| crystal | system | functional | remark | thermochemical threshold energy at 0 K [eV] |
|---|---|---|---|---|
| gas-phase ion-pair formation e⁻ + TeMe(CF3) → TeMe⁺ + CF3⁻ + e⁻ | - | CCSD(T)//ωB97X-D3(BJ) | not checked against measurements | 8.81 |
| gas-phase dissociative electron attachment e⁻ + SiCl(OMe) → Si(OMe)⁻ + Cl | - | PBE0-D3(BJ)//ωB97X-D3(BJ) | not checked against measurements | 4.03 |
| the gas-phase dissociative electron attachment e⁻ + MoMe2 → MoMe + CH3⁻ | - | B2GP-PLYP-D3(BJ)//ωB97X-D3(BJ) | not checked against measurements | 2.37 |
| the gas-phase ion-pair formation e⁻ + CCl2I → CClI⁺ + Cl⁻ + e⁻ | - | PBE0-D3(BJ)//ωB97X-D3(BJ) | not checked against measurements | 8.12 |
| gas-phase electron-impact dissociative ionization e + Rh(CO)(NH3) → Rh(CO)⁺ + NH3 + 2e | - | ωB97M-V//ωB97X-D3(BJ) | not checked against measurements; unsure, as CCSD(T) disagrees | 8.93 |
| gas-phase dissociative electron attachment e⁻ + TiCl3(OEt) → TiCl2(OEt) + Cl⁻ | - | PBE0-D3(BJ)//ωB97X-D3(BJ) | not checked against measurements | 0.44 |
| dissociative electron ionisation of an isolated CoFCl molecule giving neutral CoF, Cl⁺ and 2 outgoing electrons | - | CCSD(T)//ωB97X-D3(BJ) | not checked against measurements; a ground state's spin is unsure | 17.35 |
| the gas-phase ion-pair formation e⁻ + InCl2(OPh) → InCl2⁻ + OPh⁺ + e⁻ | - | ωB97M-V//ωB97X-D3(BJ) | not checked against measurements | 7.47 |
| the gas-phase dissociative ionization e⁻ + GaMe(dmae) → GaMe + dmae⁺ (rearranged) + 2 e⁻ | dmae: 2-dimethylaminoethoxo | r2SCAN-D4//ωB97X-D3(BJ) | not checked against measurements | 7.97 |
| the gas-phase ion-pair formation e⁻ + RuMeF3 → RuF3⁻ + CH3⁺ + e⁻ | - | PBE0-D3(BJ)//ωB97X-D3(BJ) | not checked against measurements; a ground state's spin is unsure | 9.25 |
| the gas-phase dissociative electron attachment e⁻ + AlBr → Al + Br⁻ | - | PBE0-D3(BJ)//ωB97X-D3(BJ) | not checked against measurements | 1.19 |
| dissociative electron attachment to gas-phase Fe(CO)3(NH3) producing Fe(CO)3⁻ and NH3 | - | PBE0-D3(BJ)//ωB97X-D3(BJ) | not checked against measurements; a ground state's spin is unsure | -0.34 |
| the gas-phase dissociative electron attachment e⁻ + Si(CF3)F2 → SiF2 + CF3⁻ | - | B2GP-PLYP-D3(BJ)//ωB97X-D3(BJ) | not checked against measurements | -0.25 |
| gas-phase dissociative ionization e⁻ + MoO2(OMe)2 → MoO2(OMe) + OCH3⁺ (rearranged) + 2 e⁻ | - | r2SCAN-D4//ωB97X-D3(BJ) | not checked against measurements | 11.56 |
| dissociative electron attachment to gas-phase H2SO4 producing SO2(OH)⁻ and OH | parent molecule: sulfuric acid | B2GP-PLYP-D3(BJ)//ωB97X-D3(BJ) | not checked against measurements | 0.53 |
| the gas-phase dissociative ionization e⁻ + SbFBr → SbF + Br⁺ + 2 e⁻ | - | r2SCAN-D4//ωB97X-D3(BJ) | not checked against measurements | 14.71 |
| gas-phase dissociative electron attachment e⁻ + LaCl3(SMe2) → LaCl2(SMe2)⁻ + Cl | - | B2GP-PLYP-D3(BJ)//ωB97X-D3(BJ) | not checked against measurements; a ground state's spin is unsure | 4.80 |
| gas-phase electron-impact dissociative ionization e + FeH(CO)4 → Fe(CO)4⁺ + H + 2e | - | r2SCAN-D4//ωB97X-D3(BJ) | not checked against measurements; a ground state's spin is unsure | 10.33 |
| gas-phase ion-pair dissociation e⁻ + CH2Cl2 → CH2Cl⁺ + Cl⁻ + e⁻ | - | PBE0-D3(BJ)//ωB97X-D3(BJ) | not checked against measurements | 8.63 |
| the gas-phase dissociative electron attachment e⁻ + MoCpH → MoCp + H⁻ | - | B2GP-PLYP-D3(BJ)//ωB97X-D3(BJ) | not checked against measurements; a ground state's spin is unsure | 2.67 |
| gas-phase dissociative electron attachment e⁻ + ScH(vinyl)2 → ScH(vinyl) + C2H3⁻ | - | ωB97M-V//ωB97X-D3(BJ) | not checked against measurements | 2.87 |
| dissociative attachment of a free electron to TiCl2I (gas phase, products TiClI⁻ and Cl) | - | ωB97M-V//ωB97X-D3(BJ) | not checked against measurements; a ground state's spin is unsure | 2.84 |
| dissociative electron attachment to gas-phase BCl(NH3) producing BCl⁻ and NH3 | - | ωB97M-V//ωB97X-D3(BJ) | not checked against measurements | 0.34 |
| gas-phase electron-impact dissociative ionization e + Cl2O → ClO⁺ + Cl + 2e | - | ωB97M-V//ωB97X-D3(BJ) | not checked against measurements | 12.27 |